Simulation summary

We ran HSE06 on the complex formed by gallium substituting for aluminum and gallium substituting for aluminum in α-Al2O3 (#167) (charge +1, spin 1/2, about C1 symmetry, nucleus: Al with 6 O at 1.82 to 1.99 Å, 1.86 Å from the atom with the most spin) (remark: the isotropic part lacks core polarization) and found that its smallest-magnitude principal component of A(²⁷Al) is -24.1 MHz, its intermediate-magnitude principal value of the ²⁷Al hyperfine tensor is -26.6 MHz and its aluminum-27 A-tensor principal value with the largest magnitude is -27.0 MHz.
We ran HSE06 on the complex formed by manganese substituting for gallium and a missing gallium atom in hexagonal GaN (charge 0, spin 5/2, about Cs symmetry, nucleus: Mn with 4 N at 1.72 to 1.98 Å, part of the defect and with the most spin) (remark: transition-metal guests' couplings missed their lab check; may be spin-contaminated; the orbital term is left out, and may be large) and found that its ⁵⁵Mn principal hyperfine coupling constant of smallest magnitude is -14.4 MHz, its intermediate-magnitude principal value of the ⁵⁵Mn hyperfine tensor is -44.9 MHz, its ⁵⁵Mn hyperfine matrix eigenvalue with the largest absolute value is -124 MHz and its core-polarisation part of the ⁵⁵Mn Fermi contact term is -156 MHz.
When B diffusion along the Σ7 (321)[-111] symmetric tilt grain boundary in bcc Mo is calculated with r²SCAN (remark: this method missed its lab check), the activation energy for diffusion along [-111] (including any defect formation energy) is 0.78 eV, the activation energy for diffusion along [1-45] (including any defect formation energy) is 3.50 eV, the activation energy difference relative to bulk diffusion, along the easiest direction is -0.51 eV and the minimum Q_gb plus segregation energy, relative to lattice diffusion is -3.37 eV.
When Ba-doped tetragonal (P42/nmc) Hf0.25Zr0.75O2 with Ba on 3.12% of cation sites and compensating vacancies on 1.56% of O sites (zero stress, one Zr24Hf7BaO63 special quasirandom structure (SQS)) is calculated with r²SCAN+rVV10, the mean atomic charge of Ba from Bader analysis is 1.54 e, the mean atomic charge of Zr from Bader analysis is 2.70 e, the mean atomic charge of Hf from Bader analysis is 2.72 e and the mean atomic charge of O from Bader analysis is -1.35 e.
We ran PBEsol on HSE06 geometries on lanthanum substituting for hafnium in tetragonal HfSiO4 (#141) (charge 0, spin 1/2, about C1 symmetry, nucleus: La with 8 O at 2.30 to 2.48 Å, part of the defect, 4.85 Å from the atom with the most spin) (remark: the defect's images may have set the spin's place; the isotropic part lacks core polarization) and found that its ¹³⁹La isotropic hyperfine coupling constant is 5.29 MHz and its b(¹³⁹La) (A∥ = a_iso + 2b) is 15.9 MHz.
We ran rev-vdW-DF2 on solid Hf(C14H25N2)2(NMe2)2 (C14H25N2 has SMILES CC(=NC1CCCCC1)[N-]C1CCCCC1) (molecular crystal, P21/c symmetry, primitive-cell Z = 4, hypothetical structure with the Zr analogue as template) and found that its d_avg(Hf–N) is 2.204 Å, its minimum intermolecular H–H distance is 2.00 Å, its closest intermolecular C···H contact is 2.81 Å and its minimum intermolecular C–C distance is 3.68 Å.
When strontium substituting for gallium in beta-Ga2O3 (charge 0, spin 1/2, on the Ga site with 6 O at a mean 2.00 Å, about C1 symmetry, nucleus: Ga with 4 O at 1.81 to 1.90 Å, 1.9 Å from the atom with the most spin) is calculated with HSE06 (remark: a lower, rearranged state exists), the ⁶⁹Ga quadrupole coupling constant is 26.4 MHz, the asymmetry of the EFG tensor is 0.54, the site spin magnetisation (Voronoi-cell integration) is -0.004 electrons, the s-projected spin magnetization within the atom's PAW sphere is -0.004 electrons, the atomic p spin population ρ_p (PAW sphere) is -0.007 electrons and the N_d↑ − N_d↓ in the atom's PAW sphere is 0.004 electrons.
When a surface F atom (bonded to 3 Zn; 1.3 Å below the adsorbate-free surface's top heavy atom) beside reacted MoF6 (split into F5MoO (with O from the slab, on Zn) and F (on Zn)) on fluorinated wurtzite ZnO(10-10) (F coverage 11.9 nm⁻²) (θ = 0.75 nm⁻²) is calculated with r²SCAN+rVV10 (remark: the surface is metastable, as it has a lower form; other products may be lower), the shortest F–Zn bond length is 1.93 Å and the longest F–Zn bond length is 2.18 Å.